Simulation summary

r2SCAN predicts that Ni7Ta2 in C2/m, monoclinic has a ρ × λ (worst axis) of 22.5 ×10⁻¹⁶ Ω m².
r2SCAN gives Ni2Co3La in P6/mmm, hexagonal a volume magnetization μ_0M of 0.69 T and a spin polarization of the density of states at the Fermi level of -65 %.
r2SCAN predicts that Pd7AgP2 in I4/mmm has a R at λ = 450 nm of 48 %, a R at λ = 550 nm of 50 %, a R at λ = 633 nm of 54 % and a R at λ = 650 nm of 55 %.
r²SCAN+rVV10 shifted to the HSE06 gap predicts that manganese disulfide in R-3m, rhombohedral has a theoretical offset of the absorption onset above the band gap of 0.92 eV, an absorption threshold for vertical transitions at α = 10 μm⁻¹ of 2.01 eV, a 589 nm absorption coefficient due to k-conserving transitions of 13 per μm and a theoretical maximum power conversion efficiency of a 0.5 μm thick solar cell from direct absorption of 9.3 %.
r2SCAN gives Pd5Pt2Cu4 in C2/m a hyperbolic spectral bandwidth Δ(ħω) of 0.00 eV and an average interband contribution to Im(ε) in the 800–2500 nm range of 62.
r²SCAN+rVV10 predicts that C10H8BrNO2 in P-1 has a G of 4.3 GPa, an E-modulus of 11.6 GPa, a Poisson's ratio σ of 0.36, a ρ_calc of 1.86 g/cm^3, a bulk modulus under hydrostatic loading of 13.4 GPa and a universal anisotropic index of 7.9.
HSE06 gives PuCuAcO6 in C2, monoclinic a theoretical minimum vertical gap between the valence and conduction bands of 2.55 eV.
r²SCAN+U predicts that Co2Fe3SbP6O24 in P1, triclinic has a G of 58.2 GPa, an E-modulus of 154 GPa, a Poisson's ratio σ of 0.32, a ρ_calc of 3.70 g/cm^3, a bulk modulus under hydrostatic loading of 142 GPa and a universal anisotropic index of 0.14.
r2SCAN gives Pt6Bi2As in C2/m a magnitude of C_Q(As) of 27.7 MHz and a highest pure quadrupole resonance frequency of arsenic of 14.5 MHz.
r2SCAN gives La2Mg4CuAg in Amm2 a first-neighbor distance r(Mg–Cu) of 2.73 angstrom, a first-neighbor distance r(Mg–Ag) of 2.82 angstrom, a first-neighbor distance r(La–Cu) of 2.97 angstrom and a first-neighbor distance r(La–Ag) of 3.00 angstrom.
r²SCAN+U gives MnBiSrSbO6 in Pc, monoclinic a spacing between the uppermost valence band and the next one of like spin of 0.00 eV.
r2SCAN predicts that Ca6Ag2Al in Immm has a N(E_F) of 0.68 per eV per atom.
r2SCAN predicts that Pt2CoSc8 in C2/m, monoclinic has a mean atomic volume of 20.3 Å^3/atom.
r2SCAN gives ZrHf3O8 in P1, triclinic an average Bader charge of Hf of 2.74 e, an average Bader charge of Zr of 2.70 e and an average Bader charge of O of -1.36 e.
HSE06 gives Ta2AmRaO7 in Immm, orthorhombic a theoretical band gap of 0.00 eV.
r2SCAN gives Sn2Hf6P in P-62m, hexagonal a volume-normalized absorption cross section of a small nanosphere in water (400–700 nm) of 16 μm²/μm³ and a volume-normalized absorption cross section of a small nanosphere in water (700–1350 nm) of 4.1 μm²/μm³.
r2SCAN gives AlAg in Pmmn, orthorhombic an average Bader charge of Ag of -0.87 e and an average Bader charge of Al of 0.87 e.
r²SCAN+rVV10 predicts that C6H12N4OS in P-1, triclinic has a G of 7.9 GPa, an E-modulus of 20.5 GPa, a Poisson's ratio σ of 0.30, a ρ_calc of 1.47 g/cm^3, a bulk modulus under hydrostatic loading of 14.1 GPa and a universal anisotropic index of 12.
r2SCAN gives Zr3Ti2Sn3 in P63/mcm a partial DOS of Zr 4d states at E_F per eV and Zr atom of 0.60, a partial DOS of Ti 3d states at E_F per eV and Ti atom of 1.06, a partial DOS of Sn 5s states at E_F per eV and Sn atom of 0.003 and a partial DOS of Sn 5p states at E_F per eV and Sn atom of 0.065.
r²SCAN+rVV10 gives MgCe2Rb2Se6 in C2/m, monoclinic a mean atomic volume of 32.4 Å^3/atom.
r²SCAN shifted to the HSE06 gap gives BaZnSe2O6 in P2_1/c, monoclinic a n_b(589 nm) of 1.81, a refractive index (589 nm, 10° from c) of 1.83 and a RI at 589 nm (vibration direction 23° from a) of 1.86.
r2SCAN gives recoil-free γ-ray resonance absorption by iridium-193 in IrRh3Ni2 in P4/mmm, tetragonal an isomer shift at Ir nuclei with respect to a metallic Ir absorber of 0.67 mm/s.
r2SCAN predicts that SnTi3O in Cmcm, orthorhombic has a partial DOS of Ti 3d states at E_F per eV and Ti atom of 1.02, a partial DOS of Sn 5s states at E_F per eV and Sn atom of 0.021, a partial DOS of Sn 5p states at E_F per eV and Sn atom of 0.14 and a partial DOS of O 2p states at E_F per eV and O atom of 0.061.
r2SCAN predicts that Mo6TbSe8 in R-3, rhombohedral has a R at λ = 450 nm of 43 %, a R at λ = 550 nm of 44 %, a R at λ = 633 nm of 44 % and a R at λ = 650 nm of 44 %.
r2SCAN gives Fe11YSi in C2/m, monoclinic an average Bader charge of Y of 1.68 e, an average Bader charge of Fe of -0.10 e and an average Bader charge of Si of -0.57 e.
r2SCAN predicts that Ga4Cu3Mg2 in Fmmm, orthorhombic has a mean atomic volume of 15.4 Å^3/atom.
r2SCAN gives Pd8Ti2Zr in C2/m, monoclinic an average interband contribution to Im(ε) in the 800–2500 nm range of 36.
r2SCAN predicts that Cu3PF12 in Im-3m, cubic has a 3d orbital population per Cu atom (occupied states) of 8.9, a centroid of the occupied Cu 3d PDOS (E_F = 0) of -2.44 eV, a 3p orbital population per P atom (occupied states) of 0.8, a centroid of the occupied P 3p PDOS (E_F = 0) of -8.33 eV, a 2p orbital population per F atom (occupied states) of 5.6 and a centroid of the occupied F 2p PDOS (E_F = 0) of -3.81 eV.
r2SCAN predicts that InCo2La6 in C2/m, monoclinic has a first-neighbor distance r(La–Co) of 2.32 angstrom and a first-neighbor distance r(La–In) of 3.46 angstrom.
r2SCAN predicts that Cu11Sr in I4_1/amd, tetragonal has an average Bader charge of Sr of 1.38 e and an average Bader charge of Cu of -0.13 e.
HSE06 predicts that Rb2Cu2NiCl6 in P-1 has a theoretical band gap of 3.09 eV.
r²SCAN+rVV10 gives PaRb2Cl6 in P-3m1, trigonal a theoretical band gap of 1.27 eV.